Computed values

We ran Stillinger-Weber (force field) on S1 Se1 Te1 Zn3 (Imm2) (uniaxial strain ∥ [010]: -3%) and found that its strain energy is 7.361 meV atom⁻¹ and its applied uniaxial stress (σ > 0 for tension) is -3.256 GPa.

We ran r²SCAN+D3(BJ) on Sb1 Se4 Te1 (C2/m) (C2/m site ordering) and found that its density of states within about 0.4 eV of the Fermi energy is 0.360 states/eV per atom and its E − E(C2/c ordering) is 0.832 meV atom⁻¹.

When C2 Ge10 Si1 Sn3 (Cm) (uniaxial strain ∥ [010]: +1.2%) is calculated with r2SCAN, the mean atomic volume is 21.7 Å³ per atom.

When H6 Na2 Ni1 Pd1 (P3̄m1) is calculated with PBEsol (remark: without LO-TO splitting), the top zone-centre optical mode is 1517 cm-1.

We ran LDA on C1 Ge2 Si1 (R3̄m) (under an applied pressure of 1.5 GPa) and found that its density of states within about 0.2 eV of the Fermi energy is 0.203 states/eV per atom.

We ran r2SCAN on Ti2NbMoSi4 (Pmmm) and found that its calculated energy gap is 0.00 eV.

We ran HSE06 on MgNbOsAl (F-43m) and found that its average electron effective mass is 0.32 m_0.

We ran AM05 on Ag2 Li1 Se4 Ta1 (P4̄2m) and found that its calculated energy gap is 1.46 eV.

When In1 Li2 Mn1 Se4 (P2/m) is calculated with PBEsol, the calculated energy gap is 0.00 eV.

When Cd3 Mg1 S2 Se2 (R3̄m) is calculated with PBEsol, the mass density is 5.890 g/cm³, the avg. NN distance r_NN is 2.721 angstrom, the cell parameter a is 3.878 angstrom, the unit-cell parameter c is 37.90 angstrom and the average distance from the Mg site to its 6 nearest neighbors is 2.726 angstrom.

When TaHfW4 (C2/m) is calculated with PET-MAD-S 1.6 (machine-learned potential) (remark: without LO-TO splitting), the top zone-centre optical mode is 187 cm-1.

When Ga2 In2 P1 Sb3 (P3m1) (under an applied pressure of 2 GPa) is calculated with LDA, the mean atomic volume is 27.9 Å³ per atom.